Computed values

HSE06 hybrid DFT gives Rh3 S2 Sn1 Tl1 (R-3m, #166) a computed least direct gap of 0.38 eV, a computed band gap with spin-orbit coupling of 0.10 eV and a computed least direct gap with spin-orbit coupling of 0.21 eV.
r2SCAN meta-GGA predicts that B2 Bi1 Ca1 Ga1 O7 (Cmm2, #35) has a bulk modulus of 153 GPa.
r2SCAN meta-GGA gives As4 Mo1 (C2/c, #15) a mean Bader basin volume (Mo) of 16.1 Å³ and a mean Bader basin volume (As) of 20.7 Å³.
r2SCAN meta-GGA gives Pd3Cu3Zn2 (Pmmm) a permittivity at 633 nm (ε1) of -8.7 and a permittivity at 633 nm (ε2) of 17.